AgSeTeY (C2/m, No. 12) by r²SCAN → cell length a 7.968 Å, unit cell dimension b 4.606 Å, c-axis length 12.20 Å, mass density 6.132 g/cm3, mean NN distance 2.814 Å, mean bond length at the Se site for 7-fold coordination 3.087 Å
Se6TiZr2 (P-31m, No. 162) by HSE06+D3 → cell length a 6.405 Å, c-axis length 6.261 Å, mass density 5.258 g/cm3, mean NN distance 2.591 Å, average layer-to-layer distance 6.261 Å
BiHf2SbTi2 (I4mm, No. 107), In substituting for Sb, 1 in 5 by r²SCAN → cell length a 3.975 Å, c-axis length 15.76 Å, mean distance between the dopant and its 9 nearest neighbours 2.875 Å, atomic volume change ΔΩ/Ω0 0.106 %
NbB2 (niobium diboride) (P-3m1, No. 164), Se substituting for B, 1 in 36 by r²SCAN → cell length a 3.121 Å, c-axis length 3.383 Å, mean distance between the dopant and its 3 nearest neighbours 2.045 Å, atomic volume change ΔΩ/Ω0 3.019 %
Co3Si (P63/mmc), Li substituting for Co, 1 in 18 by r²SCAN → cell length a 4.907 Å, c-axis length 3.910 Å, mean distance between the dopant and its 12 nearest neighbours 2.441 Å, atomic volume change ΔΩ/Ω0 0.207 %
Zr3SSe3Te2 (P3m1), Sb substituting for Te (site 1 of 2), 1 in 8 by r2SCAN+D3(BJ) → cell length a 3.811 Å, c-axis length 19.09 Å, mean distance between the dopant and its 3 nearest neighbours 2.954 Å, atomic volume change ΔΩ/Ω0 -0.449 %
LiNbO2 (P63/mmc), Se substituting for O, 25% Se by HSE06 → cell length a 3.014 Å, c-axis length 11.49 Å, mean distance between the dopant and its 6 nearest neighbours 2.610 Å, atomic volume change ΔΩ/Ω0 19.99 %
NbW (P4/nmm) by r²SCAN → cell length a 3.214 Å, c-axis length 6.507 Å